Task: estimate the HSE06 hybrid DFT result for Bi2MoO6 in Fmm2.
Answer: total magnetic moment per atom 0.0 μ_B/atom

Task: estimate the r2SCAN+rVV10 result for ordered Cs2TeSe1.5S0.5 in Pc.
Answer: total magnetic moment per atom 0.0 μ_B/atom

Task: estimate the r2SCAN+rVV10 result for TaHg4Cl6 in Ama2.
Answer: total magnetic moment per atom 0.0 μ_B/atom

Q: What does r2SCAN+rVV10 give for LiSbSi2O6 in C2/c?
A: The total magnetic moment per atom is 0.0 μ_B/atom.

Task: estimate the r2SCAN+rVV10 result for Pb3(AsO4)2 (lead(II) arsenate) in P2_1/c.
Answer: total magnetic moment per atom 0.0 μ_B/atom

Task: estimate the r2SCAN+rVV10 result for LaCl (lanthanum monochloride) in R-3m (remark: the magnetic order is undecided).
Answer: total magnetic moment per atom 0.5 μ_B/atom

Q: What does r2SCAN meta-GGA give for t-hafnium oxide?
A: The total magnetic moment per atom is 0.0 μ_B/atom.

Task: estimate the r2SCAN meta-GGA result for Pt4PaGe12 in Im-3.
Answer: total magnetic moment per atom 0.0 μ_B/atom

Q: What does r2SCAN+rVV10 give for LiNaTe in P4/nmm?
A: The total magnetic moment per atom is 0.0 μ_B/atom.

Task: estimate the r2SCAN meta-GGA result for TbNiAl in P-62m (remark: 4f moments left out).
Answer: total magnetic moment per atom 0.0 μ_B/atom

Task: estimate the r2SCAN meta-GGA result for GaBO2Te in C2.
Answer: total magnetic moment per atom 0.0 μ_B/atom

Q: What does r2SCAN+rVV10 give for AgLi2As in Cmcm?
A: The total magnetic moment per atom is 0.0 μ_B/atom.

Task: estimate the r2SCAN+rVV10 result for TcSr2LiH6 in Fm-3m.
Answer: total magnetic moment per atom 0.0 μ_B/atom

Q: What does r2SCAN+U give for CoLi2O2F in Cm?
A: The total magnetic moment per atom is 0.0 μ_B/atom.

Task: estimate the r2SCAN meta-GGA result for CuPdLi2H in P4/mmm.
Answer: total magnetic moment per atom 0.0 μ_B/atom

Task: estimate the r2SCAN+rVV10 result for CuZr2 in I4/mcm.
Answer: total magnetic moment per atom 0.0 μ_B/atom